Q: What does ωB97M-V//r2SCAN+rVV10 give for the ligand transfer F* + Zn(acac)2 → acac* + ZnF(acac), which hands acac to a top Si atom (originally bonded to 3 O and 1 F) on α-cristobalite SiO2(101) slab with a surface concentration of 4.9 F atoms per nm² (1.63 nm² surface cell) (remark: not checked against measurements)?
A: The adsorption energy before reaction (negative if bound) is -0.62 eV and the reaction energy (from the separated reactants to the separated products) is 0.90 eV.

Task: estimate the RPBE//r2SCAN+rVV10 result for the etch step *Si + *NH2 + HBr(g) → *Si-Br + NH3(g) (HBr turning NH2 into NH3; once the site has reacted with 2 HBr) on bare β-Si3N4(0001) (1.50 nm² cell) (remark: not checked against measurements; the surface is metastable, as it has a lower form).
Answer: adsorption energy before reaction (negative if bound) -0.22 eV and reaction energy (from the separated reactants to the adsorbed products, before desorption) -1.46 eV

Q: What does HSE06-D3(BJ)//r2SCAN+rVV10 with a ωB97M-V cluster correction give for the etch step Cl2(g) → Cl (on its neighbour Ge) + Cl (on the site's own Ge), with the surface's Ge-Ge (the named bond) parted (the first reaction of Cl2 near the Ge-Ge back bond of (*Ge)2GeF2; once the site has reacted with 1 F2) on Ge(111) capped by a monolayer of F, one on each topmost Ge (1.25 nm² surface cell) (remark: not checked against measurements; an adsorbed atom starts beneath the surface)?
A: The adsorption energy before reaction (negative if bound) is -0.22 eV and the reaction energy (from the separated reactants to the product) is -1.49 eV.

Q: What does RPBE//r2SCAN+rVV10 give for the etch step Cl2(g) → Cl (on a further Si) + Cl (on a further Si), with the surface's Si-Si and Si-Si parted, and Si-H formed (the first reaction of Cl2 near the Si-Si back bond of (*Si)SiCl3; once the site has reacted with 2 HCl) on Si(111) capped by a monolayer of H, one on each topmost Si (1.15 nm² surface cell) (remark: not checked against measurements)?
A: The adsorption energy before reaction (negative if bound) is 0.15 eV and the reaction energy (from the separated reactants to the product) is -0.02 eV.